First-principles data

Q: What does r²SCAN+rVV10 give for YBi2O4Cl in P4/mmm (temperature: 300)?
A: The max. principal κL (300 K, BTE, r2SCAN) is 12.59 W/m·K, the κL (avg., isotopically pure, 300 K, r2SCAN-BTE) is 9.06 W/m·K, the four-phonon scattering rate of heat-carrying phonons normalized to their total rate at 300 K (Boltzmann equation, r2SCAN functional) is 7 % and the phonon mean free path at 50% cumulative lattice thermal conductivity at 300 K (BTE, r2SCAN) is 32.3 nm.

Q: What does r²SCAN+rVV10 give for Be2RbCN3 in Cmcm, #63 (temperature: 300)?
A: The max. principal κL (300 K, BTE, r2SCAN) is 26.65 W/m·K, the smallest principal value of the lattice thermal conductivity tensor at 300 K from the Boltzmann transport equation with r²SCAN is 4.23 W/m·K, the highest-to-lowest directional ratio of lattice thermal conductivity κl at 300 K obtained by solving the BTE with r2SCAN force constants is 6.30, the κL (avg., isotopically pure, 300 K, r2SCAN-BTE) is 18.13 W/m·K, the mean relative phonon linewidth at 300 K (BTE, r2SCAN) is 3.3 % and the wave-like tunneling fraction of the lattice thermal conductivity at 300 K from the Boltzmann transport equation with r2SCAN is 1 %.

Task: estimate the r²SCAN+rVV10 result for SnRb2TeO6 in P-31c, #163 (temperature: 300).
Answer: max. principal κL (300 K, BTE, r2SCAN) 3.66 W/m·K, smallest principal value of the lattice thermal conductivity tensor at 300 K from the Boltzmann transport equation with r²SCAN 1.54 W/m·K, highest-to-lowest directional ratio of lattice thermal conductivity κl at 300 K obtained by solving the BTE with r2SCAN force constants 2.38, κL (avg., isotopically pure, 300 K, r2SCAN-BTE) 2.98 W/m·K, mean relative phonon linewidth at 300 K (BTE, r2SCAN) 1.7 % and wave-like tunneling fraction of the lattice thermal conductivity at 300 K from the Boltzmann transport equation with r2SCAN 8 %

Q: What does r²SCAN+rVV10 give for SnCs4Te2Se in Cm, #8 (temperature: 300)?
A: The max. principal κL (300 K, BTE, r2SCAN) is 0.29 W/m·K, the κL (avg., isotopically pure, 300 K, r2SCAN-BTE) is 0.24 W/m·K, the four-phonon scattering rate of heat-carrying phonons normalized to their total rate at 300 K (Boltzmann equation, r2SCAN functional) is 15 %, the phonon mean free path at 50% cumulative lattice thermal conductivity at 300 K (BTE, r2SCAN) is 8.7 nm, the aa component of the lattice thermal conductivity tensor at 300 K (BTE with r2SCAN force constants) is 0.21 W/m·K and the lattice thermal cond. κ_latt ∥ b (T = 300 K, r2SCAN, Boltzmann eq.) is 0.21 W/m·K.